DFT results

[r2SCAN meta-GGA] Zr at the Σ3 (112)[1-10] symmetric tilt grain boundary in fcc Al, substituting for Al 1.1 Å from the boundary plane, one solute atom per 0.78 nm² (remark: this method missed its lab check; may depend on the cell's size): segregation energy from substitutional solution in bulk aluminum (negative when the solute is bound) = -0.60 eV